compound  space group  case  functional  work function [eV]  experiment
AuCa4Mg  F-43m, cubic  (111)-oriented surface, terminated by 3 Ca, with Mg3Au beneath  r2SCAN  2.96  -
BaSrMg2  Fm-3m  (111) surface, ending in Mg over Ba  r2SCAN  2.89  -
Fe2TiGa  Fm-3m  (100) surface, ending in 2 Fe over TiGa  r2SCAN  3.82  -
Heusler CuRh2Sn  -  (111)-oriented surface, Rh-terminated, with Sn beneath  r2SCAN  4.46  -
TiTaGaC  P63mc  (10-11) surface, ending in Ta over C  r2SCAN  3.81  -
Ga3Rh4Ti  P4/mmm, tetragonal  (001)-oriented surface, terminated by a half layer of Ga, with 2 Rh beneath  r2SCAN  4.24  -
CuGaTe2  R3m, rhombohedral  (10-11)-oriented surface, terminated by a half layer of Te, with Cu beneath  r²SCAN+rVV10  5.23  -
SbTaZr  I4/mmm, tetragonal  (101)-oriented surface, Zr-terminated, with Ta beneath  r2SCAN  3.86  -
Cu2Rh  P-3m1, trigonal  (10-10)-oriented surface, Cu-terminated, with Rh beneath  r2SCAN  4.65  -
Ni2Si  P-62m  (10-10) surface, ending in Ni over Si, Ni and Ni2Si  r2SCAN  4.99  Ni2Si (Pnma): work function = 4.94 eV
AlPtSi  F-43m, cubic  (111)-oriented surface, Si-terminated, with Pt beneath  r2SCAN  5.27  -
Ge2MgPt7  I4/mmm, tetragonal  (001)-oriented surface, terminated by a half layer of Ge, with 2 Pt beneath  r2SCAN  5.10  -
AlPtU  P-62m, hexagonal  (0001)-oriented surface, Pt2Al3-terminated, with U3Pt beneath  r2SCAN  4.69  -
Al8Cu4Nd  I4/mmm, tetragonal  (110)-oriented surface, terminated by 2 Al, with 2 Al and 2 Cu beneath  r2SCAN  4.42  -
LaRh2B2C  I4/mmm  (101) surface, ending in half a plane of La over Rh  r2SCAN  2.70  -
In4MgMnSe8  R3m, rhombohedral  (10-11)-oriented surface, In-terminated, with Mg beneath  r²SCAN+rVV10  4.92  -
Sc3Se4  Cmmm, orthorhombic  (010)-oriented surface, terminated by a half layer of ScSe2, with Sc2Se2 beneath  r2SCAN  4.19  -
PdPtSi2Y  P4/nmm, tetragonal  (001)-oriented surface, Y-terminated, with Pt beneath  r2SCAN  2.86  -
C4RhSc3  Immm, orthorhombic  (001)-oriented surface, Sc-terminated, with 2 C beneath  r2SCAN  1.95  -
Sc6IrTe2  P-62m  (11-20) surface, ending in Sc over 2 Sc  r2SCAN  2.97  -
AsTi  P6_3/mmc, hexagonal  (10-11)-oriented surface, terminated by a half layer of As, with As and Ti beneath  r2SCAN  4.57  -
La3SnO3  C2/m  (001) surface, ending in O over La  r2SCAN  2.15  -
YZr2N3  I4/mmm  (101) surface, ending in Y over N  r2SCAN  3.22  -
FeGa5U  P4/mmm, tetragonal  (100)-oriented surface, terminated by 3 Ga, with UFeGa2 beneath  r2SCAN  4.43  -